First-principles data

BeBr$_{3}$Cs (R3m), chlorine-on-bromine substitution, 1 of 27 replaced by r2SCAN0 → computed largest eigenvalue gap in the neighborhood of the Fermi level 6.705 eV, computed energy gap between occupied and unoccupied states 6.705 eV